Calculated properties

When VTaO4 (F222) is calculated with r2SCAN (remark: not the ground state), the density of states within about 0.4 eV of the Fermi level is 0.320 states/eV per atom, the highest zone-centre vibration of the computed cell is 913.5 cm⁻¹ and the largest spin moment on one atom is 1.570 μB.

When BaO4 (C2/c) is calculated with r2SCAN, the density of states within about 0.4 eV of the Fermi level is 1.046 states/eV per atom.

When LaW2Ge2C (P4/mmm) is calculated with HISS+SOC, the density of states within about 0.4 eV of the Fermi level is 0.262 states/eV per atom.

When Sc6Co3InGa2 (Cmmm) is calculated with PBEsol, the density of states within about 0.4 eV of the Fermi level is 0.555 states/eV per atom, the spin polarisation near the Fermi level is 6.25 %, the shear modulus (Hill average) is 50.04 GPa, the Young's modulus (Hill average) is 128.3 GPa, the highest zone-centre vibration of the computed cell is 278.0 cm⁻¹ and the largest spin moment on one atom is 0.798 μB.

We ran OFR2 on In2BiO2 (Fmmm) and found that its density of states within about 0.4 eV of the Fermi level is 0.309 states/eV per atom.

When ZrV3Ru4 (Im-3m) is calculated with r2SCAN, the density of states within about 0.4 eV of the Fermi level is 0.955 states/eV per atom, the spin polarisation near the Fermi level is 63.98 %, the highest zone-centre vibration of the computed cell is 284.1 cm⁻¹, the largest spin moment on one atom is 1.120 μB and the energy of mixing from VRu and ZrRu in the Pm-3m structure is 63.92 meV/atom.

We ran r2SCAN on TiCoS2 (P-31m) and found that its density of states within about 0.4 eV of the Fermi level is 0.426 states/eV per atom, its spin polarisation near the Fermi level is 83.28 %, its highest zone-centre vibration of the computed cell is 350.3 cm⁻¹ and its largest spin moment on one atom is 1.938 μB.

When Y2Ti3MnAl4C2 (Fmmm) is calculated with rMS-RPBEl (remark: not the ground state), the density of states within about 0.4 eV of the Fermi level is 0.545 states/eV per atom, the spin polarisation near the Fermi level is 18.14 % and the largest spin moment on one atom is 2.615 μB.